| formula | symmetry | system | functional | remark | most stable charge state (at the core, Fermi level at mid-gap) [e] | most stable charge state (in the bulk, Fermi level at mid-gap) [e] | transition level above the bulk valence band (+1/0, at the core) [eV] |
|---|---|---|---|---|---|---|---|
| hexagonal SiC (silicon carbide) | P63mc, No. 186 | N_C at the Si core of the vacancy-type Frank partial, 4H polytype, b = 1/4[0001], line direction ⟨11-20⟩, fault plane (0001), lowest-energy core found, one defect every 12.3 Å along the line | HSE06 on r²SCAN geometries | not checked against measurements | 1 | 1 | 1.81 |